r2SCAN with a full core hole predicts that an O atom (neighbours Ga at 1.88 Å (which has 4 O), Ga at 2.01 Å (5 O), Zn at 2.08 Å (5 O), In at 2.19 Å (6 O)) in non-crystalline InGaZnO4 (quenched sample no. 6, free of defects, convolved with a 1 eV broadening function, energies calibrated on the observed peak of ZnO) (remark: not checked against measurements; a learned potential made the glass) has an O K-edge absorption cross section at the 1st of 2 peaks of 1.12 Mb and an O K-edge absorption cross section at the 2nd of 2 peaks of 0.71 Mb.